The reaction O-H* + Ru(dmpd)2 → O-Ru(dmpd)* + Hdmpd (Ru(dmpd)2 = bis(2,4-dimethylpentadienyl)ruthenium) at a full inhibitor layer of (dimethylamino)trimethylsilane (bound by SiMe3(NMe2) + H* → SiC3H9* + C2H7N; 2.8 per nm²), less one molecule per cell, on non-crystalline SiO2 with 4.1 surface OH groups per square nanometer (supercell area of 1.45 nm²) was studied in rev-vdW-DF2//r2SCAN+rVV10 (remark: not checked against measurements; one patch of a glass that a learned potential made; the slab has a lower form), where its TS energy relative to separated reactants equals 0.70 eV, its barrier height measured from the adsorbed state equals 1.39 eV, its TS energy on the inhibited surface relative to that on the uninhibited surface, each at its best site equals 0.52 eV, its reaction energy to the adsorbed products, relative to the separated reactants equals 0.40 eV and its reaction energy between isolated reactants and isolated products equals 1.06 eV.
The reaction O-H* + BCl3 → O-BCl2* + HCl on non-crystalline Al2O3 with 7.2 surface OH groups per square nanometer (supercell area of 1.11 nm²) was studied in optB88-vdW//r2SCAN+rVV10 (remark: r2SCAN+rVV10 missed its lab check on barriers; a lower path may exist; one patch of a glass that a learned potential made; other bonds change too; the saddle may be that of another motion; the slab has a lower form), where its TS energy relative to separated reactants equals -1.04 eV.
Within HSE06-D3(BJ)//r2SCAN+rVV10, the reaction Mo(CO)6 → Mo(CO)5* + CO at a full inhibitor layer of 2,2,6,6-tetramethyl-3,5-heptanedione (enol) (bound by Hthd + NH2* → C11H19O2* + NH3; 1.7 per nm²) on amorphous Si3N4 surface with 4.3 NH2 nm⁻² and 4.3 NH nm⁻² (supercell area of 1.16 nm²) (remark: not checked against measurements; from a constrained structure, not a true saddle; its edge-sharing tetrahedra may be unusually reactive; one patch of a glass that a learned potential made; the slab has a lower form) is found to have a TS energy relative to separated reactants of 5.38 eV, a barrier height measured from the adsorbed state of 5.83 eV and a TS energy on the inhibited surface relative to that on the uninhibited surface, each at its best site of 4.89 eV.
Within r2SCAN+rVV10, the reaction HfCl4 → HfCl3* + Cl* at a full inhibitor layer of (dimethylamino)dimethyl(octyl)silane (bound by SiMe2(nOct)(NMe2) → SiC11H26N* + CH3*; 1.3 per nm²), less one molecule per cell, on clean W(110) (supercell area of 1.48 nm²) (remark: not checked against measurements) is found to have a TS energy relative to separated reactants of -2.54 eV, a barrier height measured from the adsorbed state of 0.06 eV, a TS energy on the inhibited surface relative to that on the uninhibited surface, each at its best site of 0.48 eV and a reaction energy to the adsorbed products, relative to the separated reactants of -2.87 eV.
Within optB88-vdW//r2SCAN+rVV10, the reaction [C6H17N2Si]* + CoCp(CO)2 → [C6H17N2Si]Co(C5H5)(CO)* + CO (CoCp(CO)2 = dicarbonyl(cyclopentadienyl)cobalt) at a full inhibitor layer of bis(dimethylamino)dimethylsilane (bound by SiMe2(NMe2)2 → SiC6H17N2* + ½ H2; 1.9 per nm²) on clean Ru(0001) (supercell area of 1.57 nm²) (remark: not checked against measurements; its electronic state is in doubt) is found to have a TS energy relative to separated reactants of 1.17 eV and a barrier height measured from the adsorbed state of 1.83 eV.
Within r2SCAN+rVV10, the reaction Ru(chd)(CO)3 → C9H7O3Ru* + H* (by C-H scission, on the surface's metal atoms; Ru(chd)(CO)3 = tricarbonyl(1,3-cyclohexadiene)ruthenium) at a full inhibitor layer of acetylacetone (enol) (bound by Hacac → C5H7O2* + ½ H2; 3.4 per nm²), less one molecule per cell, on bare TiN(100) (1.78 nm² cell) (remark: not checked against measurements; from a constrained structure, not a true saddle) is found to have a TS energy relative to separated reactants of 1.49 eV and a TS energy on the inhibited surface relative to that on the uninhibited surface, each at its best site of 1.83 eV.